First-principles data

BaO2 in Cmcm, -2.4% uniaxial strain along [010] by DFT (PBEsol) → elastic strain energy 0.154 meV/atom, longitudinal stress in uniaxial tension (+) or compression (−) -0.097 GPa
MgCuIn in F-43m by DFT (PBEsol) → atomic volume 19.7 A^3/atom
Ba2ScSr in F-43m, #216 by HSE06 hybrid DFT → electronic density of states near the Fermi level (within about 0.2 eV) 1.242 states/eV per atom, average band velocity magnitude at EF 2.342 10⁵ m/s, VRH shear modulus G 10.02 GPa, aggregate Young's modulus Y (VRH) 24.42 GPa, elastic stiffness c11 21.83 GPa, elastic stiffness c12 10.77 GPa
Mg3Te4Zn in Pmm2, #25 by HSE06 hybrid DFT → formation enthalpy -0.93 eV atom⁻¹